Computed values

* normal spinel MgAl2O4, interstitial P atom: DFT (r2SCAN) (remark: this charge state isn't settled) Bader charge of the P atom (defect charge +3) 2.27 e, Bader charge of the P atom (defect charge 0) -0.05 e, Bader charge of the P atom (defect charge -1) -0.75 e